DFT results

Q: What does PBEsol give for stage-1 EuC6?
A: The ρ (I ∥ a) at room temperature is 26 uOhm cm and the resistivity ρ_c at room temperature is 240 uOhm cm.
Experiment gives it a resistivity of 50 μΩ cm (stage-1 graphite intercalation compound, in the basal plane, 298 K).

Task: estimate the PBEsol + SOC result for Pt3Sn4 (R-3m).
Answer: ρ (I ∥ a) at room temperature 13 uOhm cm and resistivity ρ_c at room temperature 31 uOhm cm

Task: estimate the r2SCAN result for orthorhombic Y4Pd3Cu (Pmm2, orthorhombic).
Answer: ρ (I ∥ a) at room temperature 21 uOhm cm, ρ (I ∥ b) at room temperature 15 uOhm cm and resistivity ρ_c at room temperature 40 uOhm cm

Task: estimate the r2SCAN result for hexagonal MoNiP2 (P6_3/mmc, hexagonal).
Answer: ρ (I ∥ a) at room temperature 22 uOhm cm and resistivity ρ_c at room temperature 21 uOhm cm